First-principles data

rhombohedral BaBiBrSr (R-3m) by r2SCAN+SOC -> enthalpy of formation -1.70 eV per atom